DFT results

SiO2/Si(001), O atom (bonded to 2 Si at 1.63 to 1.67 Å with an angle of 135°; 2.4 Å from the defect's centre; 0.4 Å into the Si from the interface) at an O vacancy (charge 0; 1.4 Å into the amorphous SiO2 from the interface) in a stack; PBEsol ΔSCF on HSE06 geometries (remark: atoms' shifts narrowly missed their lab check; one small model of the interface); O 1s BE shift vs. the same atom without the defect: 0.06 eV; initial-state contribution to the O 1s core-level shift relative to the same atom without the defect: 0.19 eV; final-state term of ΔE_B(O 1s) relative to the same atom in the defect-free model: -0.13 eV
low-density amorphous structure of InGaZnO4 at 5.24 grams per cubic centimetre, O atom (neighbours Ga at 1.80 Å (which has 4 O), Zn at 1.93 Å (4 O), Zn at 1.93 Å (4 O); 2.57 Å from the defect) at an O vacancy holding one H (charge +1; as H on metal; the missing O was bonded to 1 Ga and 2 Zn; nearest metals Ga at 1.6 Å, Zn at 2.0 Å, Zn at 2.1 Å, Zn at 3.4 Å and Ga at 3.6 Å); HSE06 ΔSCF on r2SCAN geometries (remark: not checked against measurements; a learned potential made the glass; without the cell's charged background, about 0.2 eV higher per unit of positive charge); O 1s XPS binding energy shift vs. the mean over O atoms in the defect-free film: 0.28 eV